At the r²SCAN level, Y2AuZn (space group P4/mmm) (remark: metallic, and in good metals electrons carry most of the heat) shows a B/G ratio of 2.11, a v_l of 4.05 km/s, a S-wave velocity V_S of 2.18 km/s, a mean sound velocity v_m of 2.44 km/s, a T_Debye of 256 K and a minimum lattice contribution to the thermal conductivity of 0.58 W/m·K. According to r²SCAN, TiCo3Zn2 (space group Cmmm) (remark: metallic, and in good metals electrons carry most of the heat) has a B/G ratio of 1.62, a v_l of 5.75 km/s, a S-wave velocity V_S of 3.35 km/s, a mean sound velocity v_m of 3.72 km/s, a T_Debye of 481 K and a minimum lattice contribution to the thermal conductivity of 1.3 W/m·K. According to r²SCAN, barium sulphite (space group Pm) has a B/G ratio of 2.91, a v_l of 4.19 km/s, a S-wave velocity V_S of 2.04 km/s, a mean sound velocity v_m of 2.29 km/s, a T_Debye of 266 K and a minimum lattice contribution to the thermal conductivity of 0.70 W/m·K. According to r²SCAN+rVV10, C2H6ClCuN7 (space group P2_1/c) has a B/G ratio of 2.26, a v_l of 3.51 km/s, a S-wave velocity V_S of 1.85 km/s, a mean sound velocity v_m of 2.07 km/s, a T_Debye of 283 K and a minimum lattice contribution to the thermal conductivity of 0.85 W/m·K. According to r²SCAN, La5Mg2 (space group C2/m) (remark: metallic, and in good metals electrons carry most of the heat) has a B/G ratio of 1.58, a v_l of 3.19 km/s, a S-wave velocity V_S of 1.87 km/s, a mean sound velocity v_m of 2.07 km/s, a T_Debye of 189 K and a minimum lattice contribution to the thermal conductivity of 0.36 W/m·K. According to r²SCAN, Ba2Pb (space group Pnma) has a B/G ratio of 1.87, a v_l of 2.43 km/s, a S-wave velocity V_S of 1.36 km/s, a mean sound velocity v_m of 1.51 km/s, a T_Debye of 126 K and a minimum lattice contribution to the thermal conductivity of 0.23 W/m·K. At the r²SCAN level, AgZnIn2 (space group R-3m) (remark: metallic, and in good metals electrons carry most of the heat) shows a B/G ratio of 4.85, a v_l of 3.09 km/s, a S-wave velocity V_S of 1.24 km/s, a mean sound velocity v_m of 1.41 km/s, a T_Debye of 153 K and a minimum lattice contribution to the thermal conductivity of 0.41 W/m·K. At the r²SCAN level, NiPd3Al4 (space group P4/mmm) (remark: metallic, and in good metals electrons carry most of the heat) shows a B/G ratio of 2.73, a v_l of 5.89 km/s, a S-wave velocity V_S of 2.92 km/s, a mean sound velocity v_m of 3.28 km/s, a T_Debye of 409 K and a minimum lattice contribution to the thermal conductivity of 1.1 W/m·K. At the r²SCAN level, SrZn2GaSi (space group Imm2) (remark: metallic, and in good metals electrons carry most of the heat) shows a B/G ratio of 1.36, a v_l of 4.84 km/s, a S-wave velocity V_S of 2.95 km/s, a mean sound velocity v_m of 3.26 km/s, a T_Debye of 361 K and a minimum lattice contribution to the thermal conductivity of 0.83 W/m·K. At the r²SCAN level, CaLaCo4Si2 (space group P-6m2) (remark: metallic, and in good metals electrons carry most of the heat) shows a B/G ratio of 2.40, a v_l of 5.18 km/s, a S-wave velocity V_S of 2.68 km/s, a mean sound velocity v_m of 3.00 km/s, a T_Debye of 339 K and a minimum lattice contribution to the thermal conductivity of 0.84 W/m·K. At the r²SCAN level, Y8RhPd2 (space group C2/m) (remark: metallic, and in good metals electrons carry most of the heat) shows a B/G ratio of 2.84, a v_l of 3.84 km/s, a S-wave velocity V_S of 1.88 km/s, a mean sound velocity v_m of 2.11 km/s, a T_Debye of 212 K and a minimum lattice contribution to the thermal conductivity of 0.48 W/m·K. At the r²SCAN level, ZrPd3Si3 (space group Cmcm) (remark: metallic, and in good metals electrons carry most of the heat) shows a B/G ratio of 2.51, a v_l of 5.63 km/s, a S-wave velocity V_S of 2.87 km/s, a mean sound velocity v_m of 3.22 km/s, a T_Debye of 388 K and a minimum lattice contribution to the thermal conductivity of 1.0 W/m·K.